Computed values

r2SCAN gives BeGeP2 [#122] an atomic volume of 17.5 Å³ per atom. r2SCAN predicts that Co3Sn4Ge3 [#229] has a formation energy from the elements of 0.21 eV per atom. strained cells' levels (r2SCAN, without spin-orbit coupling) gives ZrSnTe3 [#62] a hole deformation potential of 1.3 eV. HSE06+D3 gives AgSi2As3 [#36] a computed E_g of 1.38 eV. r2SCAN predicts that Ge4Si5O18 [C2] has a bulk elastic modulus of 42 GPa. r2SCAN predicts that Hf5Te4 [#87] has a spectral bandwidth of optical hyperbolicity of 0.00 eV, a C*_ab of 8, a lightness L* of 72, a redness (a*) of 1, a CIELAB b* of 8 and a smallest principal value of ħω_p of 2.70 eV. a learned potential, quasi-harmonic to first order, on a structure that the potential relaxed and DFT didn't gives Lu3Au3Sb4 [#220] a mean linear thermal expansivity at 300 K calculated with a machine-learned force field (MLFF) of 11.4 ppm/K, a linear thermal expansivity α averaged over 300–1000 K with a machine-learned force field of 11.6 ppm/K, an average Grüneisen parameter at 300 K from a machine-learning potential of 1.92, an α_V K_T (300 K, ML potential) of 3.39 MPa/K, a linear thermal expansion coefficient along the a axis at 300 K from a machine-learning potential of 11.4 ppm/K and a coefficient of thermal expansion in the b direction at 300 K calculated with a machine learning interatomic potential of 11.4 ppm/K. r2SCAN predicts that PbTi2SnW2O12 [#7] has a r2SCAN high-frequency relative permittivity of 6.53. r2SCAN gives a spinel cobalt rhodium oxide(100) slab (remark: on (100), O next to Co, H to O) an E_ads(dissociated H2O, adjacent fragments, r2SCAN) of -1.42 eV. phonons alone in r2SCAN, at 300 K gives Pd6Zn7 [#71] (spin-orbit: if heavy) a phonon-limited electrical resistivity at 300 K (r2SCAN, including any spin-orbit correction) of 5.88 μΩ·cm and an electronic mean free path ℓ at T = 300 K from r²SCAN, with any spin–orbit coupling correction included of 22.7 nm. r2SCAN+rVV10 gives BaNbO3 [#166] (remark: the magnetic order is undecided) a net spin moment of 0.00 Bohr magnetons per atom. r2SCAN predicts that an YNb3O6(0001) slab [#182] has a vacuum work function of 2.86 eV. r2SCAN gives Mo2GeSi [P-6m2] a mass per unit volume of 7.94 g/cm^3, an energy relative to the most stable decomposition products of 157 meV atom⁻¹, a cohesive energy E_c of 5.09 eV per atom and a DOS at the Fermi level of 0.38 per eV per atom. r2SCAN predicts that Re8OsPt [#164] has a formation energy from the elements of -0.13 eV per atom. r2SCAN+rVV10 gives a Zn4SbPI2(103) slab [#121] a specific surface energy of 0.44 J m-2. r2SCAN+D4 gives CdAs2Cl2 [R-3m] a formation energy from the elements of -0.82 eV per atom. PBEsol gives Sc3B3N [#164] a ρ(300 K) for 8 nm × 8 nm wire of 22.4 μΩ·cm. r2SCAN+rVV10 gives Ta4W3Sn [Im-3m] a bulk elastic modulus of 244 GPa. r2SCAN predicts that NbTeSe4 [#14] (wavelength: 633, thickness: 10) has a CIELAB b* of 2, a C*_ab of 5, a solar-weighted absorptance of a planar surface of 54 %, a daylight transmittance at a film thickness of 10 nm of 52 %, a spectral bandwidth of optical hyperbolicity of 0.67 eV and a reflectivity difference ΔR between polarisations at λ = 633 nm of 14 points. r2SCAN predicts that niobium(IV) oxide [#62] has a net spin moment of 0.33 Bohr magnetons per atom. HSE06 predicts that Tl2AlTa2VO10 [#33] has a computed E_g^dir of 3.58 eV and a computed band gap with SOC of 3.54 eV. r2SCAN+U+rVV10 predicts that LiCuO2 [#227] has a formation energy from the elements of -1.25 eV per atom. r2SCAN+U gives Y2Cu3O6 [#12] a formation energy from the elements of -2.13 eV per atom. r2SCAN gives AgRuO4 [#88] a site magnetic moment (max.) of 0.10 Bohr magnetons and a net magnetization of 0.03 T. PBEsol predicts that the (211) surface of AuBe2 [I4/mmm] has a specific surface energy of 1.39 J m-2. r2SCAN gives Sc4MgHfOs4 [#123] an atomic volume of 18.1 Å³ per atom. r2SCAN+rVV10 gives Ba16GeO17 [P1] a shear modulus of 28 GPa and a Young's modulus of elasticity of 74 GPa. r2SCAN+rVV10 gives TaGeSb [#129] a net spin moment of 0.00 Bohr magnetons per atom. r2SCAN+U predicts that Ag3NiCoMnO6 [#5] (temperature: 300) has a r2SCAN+U BTE 4ph share of heat-carrying phonon scattering at T = 300 K of 15.7 % and a phonon mean free path at 50% cumulative lattice thermal conductivity at 300 K (BTE, r2SCAN+U) of 58.8 nm. r2SCAN gives Al6WO12 [#148] an ε_∞ of 3.85, a minimum optical phonon frequency at q = 0 of 197 1/cm and a maximum zone-center phonon frequency with LO-TO splitting of 896 1/cm. Boltzmann equation in the hybrid HSE06 predicts that Sr4BiO7 [#4] (remark: without scattering by spins) has an anisotropy factor κ_lat(max)/κ_lat(min) at T = 300 K from the BTE with the HSE06 hybrid functional of 1.21, a lattice contribution to the thermal conductivity at 300 K, minimized over direction (Boltzmann equation, HSE06 hybrid functional) of 1.50 W/m-K and an orientation-averaged phonon thermal conductivity at 300 K calculated with the HSE06 hybrid functional of 1.7 W/m-K. r2SCAN+D4 gives ZrNbBi2 [#99] a shear modulus of 12 GPa and a Young's modulus of elasticity of 32 GPa.